Relaxed structures from a DFT study of Sc on Mg's site next to interstitial H in MgO (Fm-3m)

They can include metastable forms and reference structures, such as a clean host or a free molecule. Learned potentials proposed many of the starting structures, and made any amorphous part.

A periodic cell (HMg79O80Sc, charge +2), relaxed in HSE06:
161
Lattice="4.2019 8.4039 -8.4039 8.4039 8.4039 4.2019 8.4039 -8.4039 4.2019" pbc="T T T"
O 8.402 4.2 -6.295
Mg 4.21 6.303 -6.304
O 6.304 6.296 -6.306
Mg 8.402 6.293 -6.302
Mg 6.298 8.369 -6.337
O 8.399 8.409 -6.297
O 8.405 2.101 -4.2
Mg 10.501 2.101 -4.198
O 12.608 2.102 -4.199
Mg 4.208 4.201 -4.197
O 6.301 4.198 -4.2
Mg 8.402 4.195 -4.198
O 10.51 4.201 -4.194
Mg 12.603 4.203 -4.202
O 4.193 6.293 -4.204
Mg 6.297 6.278 -4.205
O 8.406 6.297 -4.196
Mg 10.51 6.295 -4.199
O 12.608 6.302 -4.193
Mg 8.41 8.349 -4.238
O 6.301 8.361 -4.202
O 10.492 8.418 -4.192
Mg 10.559 10.498 -4.238
O 8.353 10.555 -4.203
O 10.545 12.607 -4.203
Mg 14.714 4.195 -2.177
Mg 6.301 0.017 -2.092
O 8.4 -0.001 -2.103
Mg 10.501 0.003 -2.102
O 12.607 -0.003 -2.099
O 2.094 2.101 -2.107
Mg 4.207 2.102 -2.098
O 6.3 2.101 -2.1
Mg 8.401 2.101 -2.101
O 10.505 2.1 -2.099
Mg 12.586 2.096 -2.119
O 14.704 2.097 -2.099
O 4.197 4.199 -2.105
Mg 6.303 4.195 -2.102
O 8.404 4.198 -2.1
Mg 10.499 4.197 -2.105
O 12.628 4.196 -2.079
O 6.303 6.297 -2.1
Mg 8.402 6.275 -2.102
O 10.505 6.302 -2.097
Mg 12.615 6.295 -2.097
O 14.713 6.283 -2.08
Mg 6.263 8.349 -2.096
O 8.391 8.424 -2.113
Mg 10.539 8.369 -2.101
O 12.607 8.404 -2.098
Mg 14.71 8.41 -2.105
Sc 8.397 10.51 -2.108
O 10.483 10.516 -2.113
Mg 12.632 10.505 -2.101
O 14.71 10.504 -2.102
Mg 16.8 10.505 -2.089
Mg 10.557 12.643 -2.094
O 12.608 12.602 -2.1
Mg 14.706 12.603 -2.094
Mg 14.616 1.915 -0.09
Mg 16.991 4.293 -0.09
Mg 6.296 -2.066 0.035
O 8.395 -2.106 -0.004
Mg 10.5 -2.1 0.003
Mg 0.002 0.003 -0.002
O 2.102 -0.001 -0.005
Mg 4.201 0.002 -0.003
O 6.299 0.004 0.005
Mg 8.402 0.004 0.002
O 10.498 -0.006 -0.001
Mg 12.569 -0.036 -0.005
Mg 2.1 2.093 -0.013
O 4.198 2.103 0
Mg 6.305 2.101 -0.004
O 8.401 2.098 0.001
Mg 10.489 2.09 -0.004
O 12.606 2.096 -0.003
Mg 4.211 4.203 -0.015
O 6.304 4.201 -0.003
Mg 8.406 4.197 -0.007
O 10.497 4.199 0.001
Mg 12.529 4.195 0.005
O 14.706 4.203 -0.001
Mg 6.301 6.296 -0.002
O 8.402 6.306 -0.007
Mg 10.5 6.302 0
O 12.625 6.284 0.004
O 16.812 6.303 -0.004
Mg 18.943 6.338 -0.005
Mg 14.714 6.381 0.006
Mg 8.402 8.371 0.031
O 10.497 8.411 -0.012
Mg 12.607 8.41 0.002
O 14.709 8.413 0.001
Mg 16.816 8.42 -0.001
O 18.912 8.407 0
Mg 10.536 10.506 0.032
O 12.6 10.505 -0.006
Mg 14.71 10.508 0.004
H 15.263 3.644 0.555
Mg 6.297 -4.198 2.126
O 8.403 -4.203 2.107
Mg 10.507 -4.2 2.106
O 6.302 -2.095 2.113
Mg 8.404 -2.094 2.114
O 10.501 -2.103 2.099
Mg 12.597 -2.114 2.1
Mg 6.306 0.003 2.101
O 8.401 0 2.105
Mg 10.499 -0.004 2.102
O 12.608 0.003 2.095
Mg 4.203 2.101 2.074
O 6.297 2.106 2.107
Mg 8.414 2.098 2.093
O 10.506 2.1 2.098
Mg 12.578 2.099 2.1
O 14.704 2.15 2.05
O 4.206 4.206 2.102
Mg 6.337 4.206 2.066
O 8.409 4.202 2.097
Mg 10.493 4.202 2.106
O 12.607 4.205 2.103
O 16.756 4.203 2.051
O 6.306 6.304 2.099
Mg 8.409 6.301 2.101
O 10.504 6.305 2.095
Mg 12.587 6.323 2.104
O 14.702 6.303 2.104
Mg 16.807 6.331 2.101
O 18.902 6.297 2.096
O 8.402 8.41 2.096
Mg 10.504 8.404 2.103
O 12.603 8.406 2.096
Mg 14.616 4.293 2.284
O 10.508 -4.205 4.195
Mg 10.506 -2.097 4.196
O 12.606 -2.1 4.199
Mg 8.413 -0.005 4.202
O 10.507 -0.004 4.204
Mg 12.597 -0.002 4.202
O 14.71 0.013 4.187
O 8.409 2.098 4.205
Mg 10.504 2.097 4.202
O 12.61 2.105 4.196
O 16.794 2.112 4.18
Mg 8.425 4.206 4.198
O 10.504 4.2 4.202
Mg 12.571 4.206 4.236
O 14.705 4.203 4.243
O 18.89 4.195 4.188
O 8.41 6.307 4.2
Mg 10.504 6.302 4.198
O 12.607 6.302 4.204
Mg 14.667 2.095 4.255
Mg 16.811 4.239 4.256
Mg 12.609 -2.082 6.283
O 12.607 0.001 6.3
Mg 14.705 0 6.307
O 14.709 2.1 6.307
Mg 16.805 2.102 6.327

A periodic cell (HMg79O80Sc), relaxed in HSE06:
161
Lattice="4.2019 8.4039 -8.4039 8.4039 8.4039 4.2019 8.4039 -8.4039 4.2019" pbc="T T T"
Mg 4.209 6.312 -6.301
O 6.304 6.301 -6.305
Mg 6.31 8.4 -6.309
O 8.401 12.602 -6.301
O 8.535 10.373 -4.335
O 8.401 2.102 -4.201
Mg 10.505 2.1 -4.202
O 2.13 4.206 -4.172
Mg 4.207 4.205 -4.193
O 6.303 4.203 -4.2
Mg 8.4 4.203 -4.204
O 10.497 4.2 -4.21
O 4.21 6.306 -4.198
Mg 6.304 6.305 -4.201
O 8.403 6.298 -4.207
Mg 10.509 6.298 -4.206
O 6.307 8.405 -4.199
Mg 8.426 8.377 -4.226
O 10.534 8.372 -4.208
Mg 10.53 10.483 -4.225
O 10.505 12.603 -4.197
Mg 12.604 12.608 -4.201
Mg 6.303 0.009 -2.103
O 8.407 0.008 -2.102
Mg 10.52 0.01 -2.1
O 12.617 0.008 -2.101
O 2.1 2.1 -2.097
Mg 4.201 2.102 -2.1
O 6.304 2.102 -2.103
Mg 8.406 2.103 -2.104
O 10.506 2.103 -2.104
Mg 12.609 2.105 -2.103
O 14.711 2.105 -2.102
O 4.209 4.201 -2.092
Mg 6.304 4.203 -2.099
O 8.402 4.203 -2.104
Mg 10.494 4.205 -2.114
O 12.576 4.206 -2.13
Mg 14.689 4.22 -2.123
O 6.302 6.3 -2.098
Mg 8.4 6.305 -2.102
O 10.495 6.305 -2.105
Mg 12.596 6.311 -2.109
O 14.7 6.331 -2.127
Mg 16.804 6.301 -2.097
O 8.397 8.406 -2.104
Mg 10.504 8.403 -2.107
O 12.6 8.412 -2.102
Mg 14.7 8.413 -2.108
O 16.803 8.402 -2.092
Mg 8.427 10.48 -2.126
O 10.502 10.51 -2.103
Mg 12.6 10.508 -2.098
O 14.696 10.508 -2.092
Mg 16.795 10.502 -2.091
Mg 10.527 12.625 -2.081
O 12.608 12.609 -2.098
Mg 14.702 12.607 -2.098
O 14.559 4.349 -0.11
Mg 6.31 -2.092 0.007
O 8.408 -2.068 0.031
Mg 10.515 -2.093 0.009
Mg 0.002 0 0.001
O 2.102 -0.002 -0.005
Mg 4.204 -0.008 -0.009
O 6.306 -0.003 -0.011
Mg 8.409 0.009 0.007
O 10.51 0.008 0.001
Mg 12.61 0.002 0.003
Mg 2.102 2.099 0
O 4.205 2.098 -0.006
Mg 6.312 2.1 -0.008
O 8.412 2.103 -0.009
Mg 10.506 2.101 -0.006
O 12.613 2.105 0.001
Mg 14.734 2.076 -0.027
Mg 4.205 4.2 0.004
O 6.305 4.202 0
Mg 8.403 4.203 -0.003
O 10.496 4.205 -0.004
Mg 12.558 4.221 -0.041
Mg 16.833 4.175 -0.024
Mg 6.301 6.297 0.01
O 8.402 6.303 0
Mg 10.492 6.315 -0.004
O 12.569 6.337 -0.004
Mg 14.687 6.349 -0.039
O 16.805 6.297 0.004
Mg 18.91 6.301 0.005
Mg 8.398 8.406 0.001
O 10.493 8.414 -0.001
Mg 12.591 8.414 -0.003
O 14.703 8.412 0
Mg 16.809 8.405 -0.001
O 18.909 8.404 0.002
Mg 10.501 10.51 0.002
O 12.603 10.507 0.003
Mg 14.702 10.508 0.002
H 15.774 3.133 1.032
Sc 14.779 4.128 2.026
Mg 6.3 -4.204 2.108
O 8.404 -4.204 2.107
Mg 10.515 -4.202 2.112
Mg 4.202 -2.108 2.091
O 6.304 -2.11 2.095
Mg 8.406 -2.094 2.108
O 10.504 -2.105 2.107
Mg 12.602 -2.106 2.106
O 4.206 -0.034 2.064
Mg 6.309 -0.004 2.095
O 8.409 0.004 2.103
Mg 10.498 -0.008 2.103
O 12.579 -0.027 2.107
Mg 14.688 -0.022 2.12
Mg 4.226 2.078 2.073
O 6.336 2.098 2.067
Mg 8.409 2.101 2.094
O 10.499 2.103 2.1
Mg 12.559 2.062 2.119
Mg 6.308 4.196 2.099
O 8.406 4.204 2.101
Mg 10.493 4.204 2.099
O 12.605 4.194 2.092
O 6.302 6.294 2.111
Mg 8.401 6.303 2.103
O 10.502 6.302 2.1
Mg 12.592 6.313 2.091
O 14.713 6.301 2.092
Mg 16.848 6.349 2.119
O 18.939 6.333 2.106
O 8.403 8.403 2.104
Mg 10.5 8.407 2.1
O 12.606 8.405 2.1
O 14.559 1.992 2.249
O 16.917 4.348 2.248
O 8.404 -6.305 4.2
Mg 8.399 -4.203 4.197
O 10.505 -4.204 4.201
O 8.405 -2.105 4.197
Mg 10.504 -2.097 4.2
O 12.604 -2.107 4.208
Mg 8.406 -0.005 4.201
O 10.498 0.004 4.201
Mg 12.597 -0.008 4.212
O 14.701 -0.029 4.234
O 8.406 2.103 4.202
Mg 10.494 2.101 4.211
O 12.57 2.099 4.237
Mg 14.686 2.062 4.25
O 16.803 2.104 4.199
O 10.501 4.204 4.2
Mg 12.592 4.194 4.21
O 14.712 4.194 4.2
Mg 16.846 4.22 4.249
O 8.406 6.303 4.202
Mg 10.503 6.302 4.199
O 12.61 6.289 4.186
Mg 14.704 -0.013 6.315
O 14.703 2.098 6.311
Mg 16.809 2.097 6.306
O 12.603 4.201 6.301

A periodic cell (HMg79O80Sc, charge +2), relaxed in DD-r2SCAN (33.3% exact exchange):
161
Lattice="4.1658 8.3316 -8.3316 8.3316 8.3316 4.1658 8.3316 -8.3316 4.1658" pbc="T T T"
O 6.25 6.243 -6.252
Mg 4.173 6.25 -6.251
Mg 6.244 8.299 -6.282
O 8.329 4.164 -6.242
Mg 8.329 6.24 -6.248
O 8.326 8.337 -6.244
O 8.332 2.084 -4.164
Mg 10.41 2.084 -4.162
O 12.499 2.085 -4.163
Mg 4.171 4.165 -4.162
O 6.247 4.163 -4.165
Mg 8.329 4.16 -4.162
O 10.419 4.166 -4.158
Mg 12.494 4.167 -4.166
O 4.157 6.24 -4.168
Mg 6.243 6.224 -4.169
O 8.333 6.244 -4.161
Mg 10.419 6.241 -4.163
O 12.499 6.248 -4.157
O 6.246 8.292 -4.166
Mg 8.337 8.277 -4.203
O 10.401 8.346 -4.157
Mg 10.468 10.409 -4.203
O 8.281 10.464 -4.171
O 10.452 12.499 -4.167
Mg 14.587 4.16 -2.158
Mg 6.246 0.018 -2.075
O 8.327 0 -2.085
Mg 10.41 0.004 -2.084
O 12.498 -0.002 -2.081
O 2.076 2.084 -2.088
Mg 4.17 2.085 -2.08
O 6.245 2.084 -2.082
Mg 8.328 2.084 -2.083
O 10.414 2.083 -2.081
Mg 12.477 2.079 -2.101
O 14.577 2.08 -2.082
O 4.16 4.163 -2.087
Mg 6.248 4.159 -2.085
O 8.331 4.163 -2.083
Mg 10.407 4.161 -2.087
O 12.519 4.161 -2.061
O 6.247 6.243 -2.083
Mg 8.329 6.222 -2.084
O 10.415 6.248 -2.079
Mg 12.506 6.241 -2.08
O 14.586 6.229 -2.063
Mg 6.208 8.277 -2.078
O 8.319 8.346 -2.094
Mg 10.45 8.296 -2.084
O 12.499 8.332 -2.08
Mg 14.583 8.338 -2.087
Sc 8.326 10.419 -2.088
O 10.398 10.425 -2.095
Mg 12.523 10.415 -2.083
O 14.583 10.414 -2.084
Mg 16.655 10.415 -2.071
Mg 10.466 12.536 -2.077
O 12.5 12.495 -2.082
Mg 14.579 12.495 -2.077
Mg 14.49 1.904 -0.09
Mg 16.84 4.256 -0.09
O 8.322 -2.086 -0.004
Mg 10.409 -2.08 0.003
Mg 6.242 -2.048 0.034
Mg 0.001 0.003 -0.002
O 2.083 0 -0.005
Mg 4.164 0.003 -0.003
O 6.244 0.005 0.004
Mg 8.329 0.005 0.001
O 10.407 -0.005 -0.001
Mg 12.461 -0.034 -0.006
Mg 2.082 2.076 -0.013
O 4.162 2.086 -0.001
Mg 6.25 2.084 -0.005
O 8.328 2.081 0.001
Mg 10.398 2.073 -0.005
O 12.497 2.079 -0.004
Mg 4.174 4.167 -0.016
O 6.249 4.166 -0.003
Mg 8.332 4.161 -0.007
O 10.406 4.164 0
Mg 12.421 4.16 0.004
O 14.58 4.167 0
Mg 6.246 6.242 -0.002
Mg 10.409 6.247 0
O 12.516 6.231 0.003
O 16.666 6.249 -0.005
O 8.329 6.252 -0.006
Mg 14.586 6.326 0.005
Mg 18.778 6.283 -0.005
Mg 8.329 8.298 0.033
O 10.406 8.339 -0.012
Mg 12.499 8.338 0.002
O 14.582 8.342 0.001
Mg 16.67 8.349 -0.001
O 18.749 8.335 0
Mg 10.447 10.416 0.033
O 12.492 10.416 -0.006
Mg 14.582 10.419 0.003
H 15.13 3.615 0.551
O 14.574 2.132 2.033
Mg 6.281 4.171 2.049
O 16.612 4.171 2.033
Mg 6.242 -4.161 2.107
O 8.33 -4.166 2.089
Mg 10.416 -4.163 2.088
O 6.247 -2.076 2.094
Mg 8.331 -2.075 2.095
O 10.41 -2.084 2.08
Mg 12.487 -2.095 2.081
Mg 6.251 0.003 2.082
O 8.328 0.001 2.087
Mg 10.408 -0.003 2.084
O 12.498 0.004 2.077
Mg 4.166 2.083 2.055
O 6.243 2.089 2.088
Mg 8.341 2.081 2.075
O 10.415 2.083 2.08
Mg 12.468 2.082 2.082
O 4.169 4.17 2.083
O 8.336 4.166 2.079
Mg 10.402 4.167 2.087
O 12.497 4.17 2.084
Mg 8.335 6.247 2.084
O 14.575 6.25 2.085
O 18.739 6.245 2.077
O 6.25 6.25 2.081
O 10.413 6.251 2.076
Mg 12.478 6.269 2.085
Mg 16.661 6.278 2.083
O 8.329 8.337 2.078
Mg 10.413 8.332 2.085
O 12.494 8.334 2.078
Mg 14.49 4.257 2.261
O 16.649 2.094 4.15
O 10.417 -4.167 4.158
Mg 10.414 -2.079 4.16
O 12.497 -2.081 4.162
Mg 8.34 -0.004 4.165
O 10.416 -0.003 4.168
Mg 12.488 -0.001 4.165
O 14.583 0.014 4.151
O 8.336 2.08 4.168
Mg 10.413 2.08 4.166
O 12.5 2.087 4.159
Mg 14.539 2.078 4.219
Mg 8.352 4.17 4.162
O 10.414 4.165 4.165
Mg 12.463 4.17 4.199
O 14.578 4.167 4.205
Mg 16.665 4.205 4.22
O 18.727 4.16 4.151
Mg 10.413 6.248 4.162
O 12.499 6.248 4.167
O 8.337 6.253 4.164
Mg 12.5 -2.063 6.229
O 12.498 0.002 6.246
Mg 14.577 0.001 6.253
O 14.581 2.083 6.253
Mg 16.659 2.085 6.272

A periodic cell (HMg79O80Sc), relaxed in DD-r2SCAN (33.3% exact exchange):
161
Lattice="4.1658 8.3316 -8.3316 8.3316 8.3316 4.1658 8.3316 -8.3316 4.1658" pbc="T T T"
O 6.249 6.246 -6.251
Mg 6.256 8.328 -6.254
Mg 4.173 6.257 -6.246
O 8.329 12.493 -6.247
O 8.461 10.284 -4.297
O 8.329 2.083 -4.164
Mg 10.414 2.081 -4.165
Mg 4.171 4.168 -4.156
O 6.248 4.167 -4.164
Mg 8.327 4.166 -4.167
O 10.406 4.163 -4.173
Mg 6.249 6.25 -4.165
O 8.331 6.242 -4.17
Mg 10.418 6.243 -4.17
O 4.174 6.251 -4.162
O 6.253 8.332 -4.163
Mg 8.353 8.304 -4.189
O 10.443 8.301 -4.171
Mg 10.44 10.392 -4.188
O 10.415 12.494 -4.16
Mg 12.495 12.499 -4.164
O 2.112 4.17 -4.135
Mg 6.249 0.009 -2.085
O 8.335 0.008 -2.083
Mg 10.429 0.01 -2.081
O 12.508 0.008 -2.083
O 2.082 2.082 -2.08
Mg 4.165 2.084 -2.082
O 6.25 2.084 -2.085
Mg 8.334 2.085 -2.085
O 10.416 2.084 -2.086
Mg 12.501 2.087 -2.085
O 14.585 2.086 -2.085
O 4.173 4.164 -2.074
Mg 6.249 4.167 -2.08
O 8.329 4.166 -2.086
Mg 10.403 4.168 -2.096
O 12.467 4.169 -2.112
Mg 14.562 4.183 -2.106
O 6.248 6.245 -2.079
Mg 8.328 6.25 -2.084
O 10.405 6.25 -2.087
Mg 16.659 6.245 -2.079
Mg 12.487 6.256 -2.091
O 14.574 6.277 -2.109
O 8.325 8.332 -2.086
Mg 10.413 8.33 -2.089
O 12.492 8.339 -2.084
Mg 14.574 8.341 -2.09
O 16.659 8.329 -2.073
Mg 8.353 10.391 -2.11
O 10.412 10.419 -2.085
Mg 12.492 10.417 -2.08
O 14.569 10.418 -2.074
Mg 16.65 10.411 -2.073
Mg 10.438 12.516 -2.063
O 12.5 12.501 -2.079
Mg 14.575 12.498 -2.08
O 14.433 4.311 -0.113
Mg 6.255 -2.073 0.009
O 8.336 -2.051 0.031
Mg 10.424 -2.075 0.009
Mg 0.002 0 0.001
O 2.083 -0.002 -0.004
Mg 4.167 -0.008 -0.009
O 6.252 -0.003 -0.011
Mg 8.337 0.009 0.007
O 10.42 0.007 0.001
Mg 12.502 0.001 0.003
Mg 2.084 2.081 0
O 4.169 2.079 -0.006
Mg 6.257 2.082 -0.007
O 8.339 2.085 -0.009
Mg 10.415 2.083 -0.005
O 12.504 2.087 0.002
Mg 14.609 2.059 -0.025
Mg 16.687 4.137 -0.022
Mg 4.168 4.164 0.004
O 6.251 4.165 0
Mg 8.33 4.167 -0.002
O 10.405 4.168 -0.004
Mg 12.449 4.185 -0.042
Mg 6.246 6.241 0.01
O 8.329 6.248 0.001
O 16.66 6.242 0.005
Mg 18.747 6.246 0.006
Mg 10.401 6.261 -0.004
O 12.461 6.282 -0.004
Mg 14.56 6.296 -0.04
Mg 8.325 8.333 0.001
O 10.402 8.341 -0.001
Mg 12.483 8.342 -0.003
O 14.576 8.34 0
Mg 16.664 8.332 0
O 18.746 8.332 0.002
Mg 10.411 10.419 0.002
O 12.495 10.416 0.003
Mg 14.576 10.417 0.002
H 15.637 3.108 1.025
O 4.17 -0.034 2.048
Sc 14.652 4.092 2.009
Mg 6.246 -4.169 2.09
O 8.332 -4.168 2.09
Mg 10.425 -4.166 2.094
Mg 4.166 -2.09 2.073
O 6.249 -2.092 2.077
Mg 8.333 -2.076 2.09
O 10.413 -2.087 2.089
Mg 12.493 -2.089 2.088
Mg 6.254 -0.004 2.077
O 8.336 0.004 2.085
Mg 10.407 -0.009 2.085
O 12.47 -0.028 2.089
Mg 14.561 -0.024 2.102
Mg 12.45 2.043 2.101
Mg 4.189 2.06 2.055
O 6.28 2.079 2.05
Mg 8.336 2.083 2.076
O 10.407 2.084 2.083
Mg 6.253 4.159 2.081
O 8.333 4.167 2.083
Mg 10.403 4.167 2.081
O 12.493 4.158 2.074
O 6.247 6.239 2.093
Mg 8.329 6.248 2.085
O 10.41 6.248 2.082
Mg 12.482 6.26 2.073
O 14.586 6.25 2.074
Mg 16.704 6.295 2.101
O 18.777 6.278 2.088
O 8.33 8.331 2.086
Mg 10.409 8.334 2.082
O 12.497 8.332 2.081
O 14.434 1.969 2.229
O 16.776 4.31 2.228
O 8.332 -6.251 4.164
Mg 8.326 -4.167 4.161
O 10.414 -4.168 4.165
O 8.332 -2.087 4.161
Mg 10.413 -2.079 4.164
O 12.496 -2.09 4.172
Mg 8.334 -0.005 4.165
O 10.408 0.003 4.165
Mg 12.488 -0.009 4.176
O 14.574 -0.03 4.198
Mg 14.56 2.042 4.214
O 8.334 2.085 4.166
Mg 10.403 2.082 4.175
O 12.463 2.08 4.2
O 16.657 2.086 4.162
O 10.41 4.167 4.164
Mg 12.482 4.157 4.176
O 14.585 4.158 4.167
Mg 16.703 4.184 4.213
O 8.333 6.249 4.166
Mg 10.412 6.248 4.164
O 12.501 6.235 4.151
O 12.495 4.165 6.248
Mg 14.577 -0.014 6.261
O 14.576 2.079 6.258
Mg 16.664 2.078 6.252

A periodic cell (HMg79O80Sc, charge +2), relaxed in r2SCAN:
161
Lattice="4.2038 8.4076 -8.4076 8.4076 8.4076 4.2038 8.4076 -8.4076 4.2038" pbc="T T T"
O 8.405 4.203 -6.299
Mg 4.211 6.307 -6.307
O 6.307 6.3 -6.309
Mg 8.405 6.297 -6.305
Mg 6.301 8.374 -6.339
O 8.402 8.413 -6.3
O 8.409 2.103 -4.203
Mg 10.505 2.103 -4.2
O 12.613 2.104 -4.201
Mg 4.209 4.203 -4.2
O 6.304 4.201 -4.203
Mg 8.405 4.198 -4.2
O 10.514 4.204 -4.196
Mg 12.608 4.205 -4.204
O 4.195 6.297 -4.206
Mg 6.3 6.281 -4.207
O 8.409 6.301 -4.199
Mg 10.514 6.298 -4.201
O 12.613 6.305 -4.195
O 6.304 8.367 -4.204
Mg 8.413 8.354 -4.24
O 10.496 8.422 -4.195
Mg 10.562 10.504 -4.24
O 8.357 10.559 -4.209
O 10.548 12.613 -4.205
Mg 14.72 4.198 -2.178
Mg 6.303 0.018 -2.094
O 8.403 0 -2.104
Mg 10.505 0.004 -2.103
O 12.612 -0.002 -2.1
O 2.094 2.103 -2.108
Mg 4.208 2.104 -2.099
O 6.302 2.103 -2.101
Mg 8.404 2.103 -2.102
O 10.509 2.102 -2.1
Mg 12.592 2.098 -2.12
O 14.71 2.099 -2.101
O 4.198 4.201 -2.106
Mg 6.305 4.197 -2.104
O 8.407 4.201 -2.102
Mg 10.503 4.199 -2.106
O 12.633 4.199 -2.08
O 6.305 6.301 -2.102
Mg 8.405 6.278 -2.103
O 10.509 6.305 -2.098
Mg 12.62 6.298 -2.099
O 14.719 6.286 -2.081
Mg 6.266 8.354 -2.097
O 8.395 8.424 -2.114
Mg 10.543 8.374 -2.103
O 12.612 8.408 -2.099
Mg 14.716 8.414 -2.106
Sc 8.401 10.515 -2.108
O 10.491 10.521 -2.114
Mg 12.638 10.511 -2.102
O 14.716 10.509 -2.103
Mg 16.807 10.51 -2.09
Mg 10.56 12.649 -2.096
O 12.613 12.608 -2.101
Mg 14.712 12.609 -2.096
Mg 14.623 1.92 -0.089
Mg 16.995 4.294 -0.09
Mg 6.299 -2.067 0.034
O 8.399 -2.106 -0.004
Mg 10.504 -2.1 0.003
Mg 0.001 0.003 -0.002
O 2.102 0 -0.005
Mg 4.202 0.003 -0.003
O 6.301 0.005 0.004
Mg 8.405 0.005 0.001
O 10.502 -0.005 -0.001
Mg 12.575 -0.035 -0.006
Mg 2.101 2.095 -0.013
O 4.199 2.105 -0.001
Mg 6.307 2.102 -0.005
O 8.404 2.1 0.001
Mg 10.493 2.092 -0.005
O 12.611 2.098 -0.003
Mg 4.212 4.205 -0.016
O 6.306 4.204 -0.004
Mg 8.408 4.199 -0.007
O 10.501 4.202 0
Mg 12.535 4.197 0.005
O 14.711 4.206 -0.002
Mg 6.303 6.3 -0.002
O 8.405 6.31 -0.007
Mg 10.504 6.305 0
O 12.63 6.288 0.003
O 16.818 6.306 -0.004
Mg 18.95 6.34 -0.006
Mg 14.72 6.384 0.006
Mg 8.405 8.375 0.031
O 10.501 8.415 -0.012
Mg 12.612 8.414 0.002
O 14.715 8.418 0.001
Mg 16.823 8.425 -0.001
O 18.92 8.411 0
Mg 10.54 10.511 0.032
O 12.606 10.511 -0.007
Mg 14.715 10.514 0.003
H 15.27 3.646 0.558
Mg 6.299 -4.199 2.126
O 8.406 -4.204 2.107
Mg 10.511 -4.201 2.106
O 6.304 -2.095 2.113
Mg 8.407 -2.094 2.114
O 10.505 -2.103 2.1
Mg 12.602 -2.113 2.101
Mg 6.308 0.003 2.101
O 8.404 0.001 2.106
Mg 10.503 -0.003 2.103
O 12.613 0.004 2.096
Mg 4.204 2.102 2.073
O 6.299 2.108 2.108
Mg 8.416 2.1 2.094
O 10.509 2.102 2.099
Mg 12.581 2.101 2.101
O 14.707 2.151 2.052
O 4.207 4.208 2.102
Mg 6.339 4.209 2.067
O 8.412 4.204 2.098
Mg 10.497 4.205 2.106
O 12.611 4.208 2.104
O 16.764 4.209 2.052
O 6.308 6.308 2.1
Mg 8.411 6.305 2.102
O 10.508 6.308 2.095
Mg 12.592 6.326 2.104
O 14.708 6.306 2.105
Mg 16.813 6.336 2.102
O 18.91 6.301 2.096
O 8.405 8.414 2.097
Mg 10.508 8.408 2.103
O 12.608 8.41 2.097
Mg 14.623 4.294 2.282
O 10.512 -4.206 4.196
Mg 10.509 -2.098 4.198
O 12.611 -2.1 4.2
Mg 8.416 -0.004 4.203
O 10.511 -0.003 4.206
Mg 12.602 -0.001 4.203
O 14.717 0.014 4.188
O 8.412 2.099 4.206
Mg 10.508 2.099 4.204
O 12.615 2.106 4.197
O 16.801 2.114 4.186
Mg 8.427 4.208 4.2
O 10.508 4.203 4.203
Mg 12.577 4.208 4.237
O 14.711 4.205 4.243
O 18.898 4.197 4.189
O 8.413 6.31 4.202
Mg 10.508 6.305 4.2
O 12.612 6.306 4.205
Mg 14.673 2.096 4.256
Mg 16.818 4.242 4.257
Mg 12.614 -2.082 6.286
O 12.612 0.002 6.303
Mg 14.711 0.001 6.31
O 14.714 2.102 6.31
Mg 16.811 2.104 6.33
